Simulation summary

crystal  space group  method  conduction-band density-of-states effective mass [mₑ]  300 K effective density of conduction-band states N_C [per cm³]  energy separation to the next conduction band [eV]  hole eff. mass [mₑ]  hole DOS effective mass [mₑ]  300 K effective density of valence-band states N_V [per cm³]
AgCuZrS3  Pnma  r2SCAN  2.7  1.1e+20  0.00  0.75  1.8  6.3e+19